First-principles data

1. c-trihafnium tetranitride, (3 1 0) surface: r2SCAN surface energy 2.29 J m-2
2. rhombohedral Te4O9 (No. 148), (0001) surface: r²SCAN+rVV10 surface energy 0.27 J m-2